Task: estimate the rev-vdW-DF2 result for CH3 adsorbed on (110)-oriented CoAl with Al/Co termination after predeposition of 17.6 Co atoms/nm² (surface cell area 0.91 nm²).
Answer: shortest bond from adsorbate C to surface Co 2.07 Å and longest C-H bond length within the adsorbate 1.13 Å

Q: What does vdW-DF2 give for CF2 on the Co(0001) surface covered by one monolayer of H occupying fcc threefold hollows (not dissociated, surface concentration 1.19E14 cm-2) (remark: at best metastable, as a reacted form is lower in r2SCAN+rVV10)?
A: The shortest bond from adsorbate C to surface Co is 1.98 Å.